[HSE06] PtCs2I2Br2 (space group Pmm2): computed band gap = 2.79 eV
[HSE06] VSiGe (space group P3_212): ΔE_f = -0.33 eV atom⁻¹
[PBEsol] Sn2PdAg5 (space group I4/mmm): K_0 = 113 GPa
[PET-MAD-S 1.6 (machine-learned potential)] Mg2Sr2SiGe (space group P4mm): cell volume per atom = 25.8 Å3/atom
[vdW-DF3-opt1] HfRuAl2 (space group F-43m): computed band gap = 0.00 eV
[r²SCAN] BaNi2Al2 (space group C2/m): N(E) within ~0.2 eV of E_F = 0.603 states/eV per atom, polarization-averaged intraband plasma energy = 3.340 eV, direction-averaged ρλ = 19.56 10⁻¹⁶ Ω m²
[HSE06] MgZnCd5Te7 (space group Cm): computed minimum direct band gap = 1.764 eV
[r2SCAN+rVV10] ordered CaI0.5Cl1.5 (space group Cm) (remark: doubtful): m_h* (harmonic average over directions) = 1.082 m_e